According to r²SCAN, orthorhombic W3Al (Cmmm) has a resistivity–mean free path product along the worst axis of 16.4 ×10⁻¹⁶ Ω m².
At the r²SCAN level, Ag4In2Ga (P3m1) shows a resistivity–mean free path product along the worst axis of 13.4 ×10⁻¹⁶ Ω m².
At the r²SCAN level, orthorhombic ScPt2Cu (Pmmm) shows a resistivity–mean free path product along the worst axis of 22.2 ×10⁻¹⁶ Ω m².
At the r²SCAN level, monoclinic La8Ru2Zn (C2/m) shows a resistivity–mean free path product along the worst axis of 36.8 ×10⁻¹⁶ Ω m² and a charge-current spin polarization P_j of 7 %.
At the r²SCAN level, tetragonal Sr2Pt3ZnAl4 (P-4m2) shows a resistivity–mean free path product along the worst axis of 30.3 ×10⁻¹⁶ Ω m².
According to r²SCAN, monoclinic TaRh6Pt2 (C2/m) has a resistivity–mean free path product along the worst axis of 10.5 ×10⁻¹⁶ Ω m².
At the r²SCAN level, TaV2W3Mo6 (Cmmm) shows a resistivity–mean free path product along the worst axis of 11.8 ×10⁻¹⁶ Ω m².
According to r²SCAN, orthorhombic La5Pt2Au2 (Cmce) has a resistivity–mean free path product along the worst axis of 32.4 ×10⁻¹⁶ Ω m².
According to r²SCAN, monoclinic Ba2In2Ge2As (C2/m) has a resistivity–mean free path product along the worst axis of 235 ×10⁻¹⁶ Ω m².
At the r²SCAN level, monoclinic FrPtTl (C2/m) shows a resistivity–mean free path product along the worst axis of 50.4 ×10⁻¹⁶ Ω m².
According to r²SCAN, rhombohedral VMn5Si2 (R-3m) has a resistivity–mean free path product along the worst axis of 25.9 ×10⁻¹⁶ Ω m² and a charge-current spin polarization P_j of 100 %.
According to r²SCAN, rhombohedral DyAu3Al7 (R-3c) has a resistivity–mean free path product along the worst axis of 65.6 ×10⁻¹⁶ Ω m².